compound; symmetry; case; theory; remark; result
AgCaSi; P-6m2, No. 187; -; r2SCAN; -; visible light transmittance of a 10 nm film 26 %
IrRuO4; Cmmm, No. 65; -; r2SCAN; -; "size of the Ir NMR quadrupolar coupling C_Q 276 MHz; max. NQR freq. (Ir) 152 MHz"
AlBiSr2Se5; Cmc21, No. 36; -; r²SCAN+rVV10; -; "1D u_rms(Sr) at 0 K 0.047 Å; 1D u_rms(Bi) at 0 K 0.036 Å; 1D u_rms(Al) at 0 K 0.053 Å; 1D u_rms(Se) at 0 K 0.045 Å"
CuPtCoTi; Pmmm, No. 47; -; r²SCAN + SOC; -; "MAE density 0.53 MJ/m³; magnetic anisotropy energy (MAE) 0.17 meV per magnetic atom"
PtSe2F; P-1, No. 2; -; r²SCAN+rVV10; -; phonon entropy S_ph(50 K) 14.8 J/(mol K)
CoMg14Sb; P-6m2, No. 187; 121Sb Mössbauer effect; r2SCAN; -; "eQV_zz(Sb) -3.00 mm/s; principal EFG component V_zz at the Sb site 6.85 ×10²¹ V/m²; asymmetry parameter of the electric field gradient at Sb 0.01"
cubic LaPd3(100) deposited on tetragonal NbP(001); -; -; r²SCAN+rVV10; the work of separation and contact potential missed their lab checks; "interface separation energy 2.98 J/m^2; CPD 0.23 eV"
AgPdBa6; R-3, No. 148; -; r2SCAN; -; P(E_F) -13 %
Mg4B6O12S; I-43m; holes; HSE06 + SOC; -; "Seebeck coefficient (1e+18 cm⁻³ doping, 900 K) 828 uV/K; Seebeck coefficient (1e+19 cm⁻³ doping, 900 K) 630 uV/K; Seebeck coefficient (1e+20 cm⁻³ doping, 900 K) 431 uV/K; Seebeck coefficient (1e+21 cm⁻³ doping, 900 K) 233 uV/K"
AuSc4GeC2; P-6m2, No. 187; 197Au Mössbauer effect; r2SCAN; -; "ΔE_Q(Au) 0.53 mm/s; principal EFG component V_zz at the Au site 4.95 ×10²¹ V/m²; asymmetry parameter of the electric field gradient at Au 0.00"
Zn8Au6Ge; R-3, No. 148; -; r2SCAN; -; "principal EFG component V_zz at the Au site -6.02 ×10²¹ V/m²; asymmetry parameter of the electric field gradient at Au 0.70; size of the Au NMR quadrupolar coupling C_Q 79.7 MHz; max. NQR freq. (Au) 42.9 MHz"
GeI2 on BiClTe; -; -; r²SCAN+rVV10 with HSE06 band edges; -; conduction-band offset (top layer minus the bottom layer) 0.936 eV
AlGaZnSe4; I-4, No. 82; -; r2SCAN; -; polaron mass for holes 1.0 mₑ
W3Te2S4; P3m1, No. 156; -; r²SCAN+rVV10; -; "electronic DOS g(E_F) 0.07 per eV per atom; unrenormalised electronic heat capacity coefficient 1.44 mJ/(mol K²)"
Nb4Sr5O15; P-3c1, No. 165; electrons in the conduction band; r²SCAN + SOC; -; "Seebeck coefficient (1e+18 cm⁻³ doping, 600 K) -746 uV/K; Seebeck coefficient (1e+19 cm⁻³ doping, 600 K) -548 uV/K; Seebeck coefficient (1e+20 cm⁻³ doping, 600 K) -355 uV/K; Seebeck coefficient (1e+21 cm⁻³ doping, 600 K) -181 uV/K"
Eu2PdAuIn4; Amm2; -; r2SCAN; -; "size of the Au NMR quadrupolar coupling C_Q 111 MHz; max. NQR freq. (Au) 56.2 MHz"